Computed values

| Compound | Symmetry | Functional | Remark | Average DOS within approximately ±0.4 eV of the Fermi level [states/eV per atom] | Highest spin moment of any atom [μB] |
|---|---|---|---|---|---|
| Cu2 Fe1 | P2_1/m | BEEF-vdW | not the ground state | 1.007 | 2.494 |